Formula & Symmetry & Case & Method & Remark & Paramagnet's resistivity at 300 K by DMFT [μΩ cm] \\
\hline
Co4GaGe3 & R3, no. 146 & double counting: fixed, bands: r2scan, kelvin: 300 & r²SCAN+DMFT at 300 K with a fixed double counting, paramagnetic, with an assumed rate for phonons & with mostly assumed scattering & 102 \\